Simulation summary

r2SCAN run on defect complex of an oxygen vacancy and an added nitrogen atom near the a-Al2O3/a-In3GaZn2O8 heterointerface, 0.4 Å into the amorphous Al2O3 from interface 1 (remark: one site in one model; a metastable level in HSE06; the same calculation in HSE06 missed its lab check) finished: thermodynamic transition level ε(+1/0) relative to the valence band maximum of amorphous In3GaZn2O8 = 0.66 eV, thermodynamic transition level ε(0/-1) relative to the valence band maximum of amorphous In3GaZn2O8 = 0.63 eV
r2SCAN run on oxygen vacancy (V_O) close to the interface between amorphous HfO2 and amorphous In3GaZn2O8, 1.2 Å into the amorphous In3GaZn2O8 from interface 1 (remark: one site in one model; one charge is only metastable; the glass itself may hold the carrier; the defect moves or rebonds away from this site; a lower structure may be missing; the same calculation in HSE06 missed its lab check) finished: thermodynamic transition level ε(+2/+1) relative to the valence band maximum of amorphous In3GaZn2O8 = 2.05 eV, thermodynamic transition level ε(+2/0) relative to the valence band maximum of amorphous In3GaZn2O8 = 1.43 eV